DFT results

I<sub>2</sub>O<sub>2</sub>Pb<sub>3</sub> (Pnma) by HSE06 → theoretical electronic band gap 3.00 eV
Mn<sub>2</sub>Te<sub>4</sub>Zn (Fd-3m) by r²SCAN → theoretical density 5.94 g cm⁻³, formation energy with respect to competing phases 45 meV/atom, atomization energy per atom 2.89 eV atom⁻¹, total DOS at the Fermi energy 0.38 per eV per atom
HgMg<sub>2</sub>S<sub>4</sub>Zn (I-42m) by r²SCAN → theoretical density 4.08 g cm⁻³, formation energy with respect to competing phases 28 meV/atom, atomization energy per atom 3.25 eV atom⁻¹
Cd<sub>7</sub>Cu<sub>16</sub>O<sub>32</sub>Zn (I-4) by PBEsol → average volume per atom 10.5 Å3/atom